Computed values

At the r2SCAN level, monoclinic Au3Pd2Ti2 (C2/m, no. 12) shows an absorption of a small sphere in water (400 to 700 nm) of 11 μm²/μm³ and an absorption of a small sphere in water (700 to 1350 nm) of 3.5 μm²/μm³.
At the r2SCAN level, RuRh2In4 (I4/mmm) shows an absorption of a small sphere in water (400 to 700 nm) of 24 μm²/μm³ and an absorption of a small sphere in water (700 to 1350 nm) of 5.7 μm²/μm³.
According to r2SCAN, TiPdZn (P-3m1) has an absorption of a small sphere in water (400 to 700 nm) of 20 μm²/μm³ and an absorption of a small sphere in water (700 to 1350 nm) of 5.0 μm²/μm³.
According to r2SCAN, rhombohedral AgAl2Y4Zn (R-3m, no. 166) has an absorption of a small sphere in water (400 to 700 nm) of 15 μm²/μm³ and an absorption of a small sphere in water (700 to 1350 nm) of 4.6 μm²/μm³.
At the r2SCAN level, tetragonal Ag3HfZn12 (P4/mmm, no. 123) shows an absorption of a small sphere in water (400 to 700 nm) of 11 μm²/μm³ and an absorption of a small sphere in water (700 to 1350 nm) of 2.8 μm²/μm³.
According to r2SCAN, hexagonal ErHg3 (P63/mmc, no. 194) has an absorption of a small sphere in water (400 to 700 nm) of 20 μm²/μm³ and an absorption of a small sphere in water (700 to 1350 nm) of 3.1 μm²/μm³.
According to r2SCAN, monoclinic NOSc2 (C2/c, no. 15) has an absorption of a small sphere in water (400 to 700 nm) of 53 μm²/μm³ and an absorption of a small sphere in water (700 to 1350 nm) of 4.3 μm²/μm³.
At the r2SCAN level, Pd3Bi (P63/mmc) shows an absorption of a small sphere in water (400 to 700 nm) of 16 μm²/μm³ and an absorption of a small sphere in water (700 to 1350 nm) of 4.2 μm²/μm³.
According to r2SCAN, tetragonal AuNb2Ti (P4mm, no. 99) has an absorption of a small sphere in water (400 to 700 nm) of 14 μm²/μm³ and an absorption of a small sphere in water (700 to 1350 nm) of 3.8 μm²/μm³.
According to r²SCAN+rVV10, orthorhombic CsI4Sn (Cmcm, no. 63) has an absorption of a small sphere in water (400 to 700 nm) of 7.3 μm²/μm³ and an absorption of a small sphere in water (700 to 1350 nm) of 6.3 μm²/μm³.
At the r2SCAN level, DyZn5Al3 (I4/mmm) shows an absorption of a small sphere in water (400 to 700 nm) of 8.9 μm²/μm³ and an absorption of a small sphere in water (700 to 1350 nm) of 2.6 μm²/μm³.
At the r2SCAN level, CaRh2Bi2 (P21/m) shows an absorption of a small sphere in water (400 to 700 nm) of 25 μm²/μm³ and an absorption of a small sphere in water (700 to 1350 nm) of 6.0 μm²/μm³.
According to r2SCAN, tetragonal CuGaRh2 (P4/mmm, no. 123) has an absorption of a small sphere in water (400 to 700 nm) of 16 μm²/μm³ and an absorption of a small sphere in water (700 to 1350 nm) of 6.1 μm²/μm³.
At the r2SCAN level, NdNiAl (P-62m) shows an absorption of a small sphere in water (400 to 700 nm) of 14 μm²/μm³ and an absorption of a small sphere in water (700 to 1350 nm) of 5.5 μm²/μm³.
According to r2SCAN, tetragonal CaSi2Y2 (P4/mbm, no. 127) has an absorption of a small sphere in water (400 to 700 nm) of 14 μm²/μm³ and an absorption of a small sphere in water (700 to 1350 nm) of 4.2 μm²/μm³.
At the r2SCAN level, tetragonal AgBa2Mg3Sn4 (P-4m2, no. 115) shows an absorption of a small sphere in water (400 to 700 nm) of 13 μm²/μm³ and an absorption of a small sphere in water (700 to 1350 nm) of 9.2 μm²/μm³.
At the r2SCAN level, SrMgNiGa (R3m) shows an absorption of a small sphere in water (400 to 700 nm) of 35 μm²/μm³ and an absorption of a small sphere in water (700 to 1350 nm) of 6.2 μm²/μm³.
At the r2SCAN level, orthorhombic Al2PdYb (Cmcm, no. 63) shows an absorption of a small sphere in water (400 to 700 nm) of 19 μm²/μm³ and an absorption of a small sphere in water (700 to 1350 nm) of 5.6 μm²/μm³.
According to r2SCAN, tetragonal GaPd5Y2 (I4mm, no. 107) has an absorption of a small sphere in water (400 to 700 nm) of 16 μm²/μm³ and an absorption of a small sphere in water (700 to 1350 nm) of 4.5 μm²/μm³.
At the r2SCAN level, cubic FeGe2 (Fm-3m, no. 225) shows an absorption of a small sphere in water (400 to 700 nm) of 12 μm²/μm³ and an absorption of a small sphere in water (700 to 1350 nm) of 4.1 μm²/μm³.
According to r2SCAN, SrCu3P2 (C2/m) has an absorption of a small sphere in water (400 to 700 nm) of 13 μm²/μm³ and an absorption of a small sphere in water (700 to 1350 nm) of 6.2 μm²/μm³.
At the r2SCAN level, YbMnSb2 (P4/nmm) shows an absorption of a small sphere in water (400 to 700 nm) of 16 μm²/μm³ and an absorption of a small sphere in water (700 to 1350 nm) of 6.8 μm²/μm³.
According to r²SCAN+rVV10, tetragonal Ag2AlBaTe4 (I-42m, no. 121) has an absorption of a small sphere in water (400 to 700 nm) of 6.2 μm²/μm³ and an absorption of a small sphere in water (700 to 1350 nm) of 5.9 μm²/μm³.
According to r2SCAN, MgPtAgZn (F-43m) has an absorption of a small sphere in water (400 to 700 nm) of 33 μm²/μm³ and an absorption of a small sphere in water (700 to 1350 nm) of 1.2 μm²/μm³.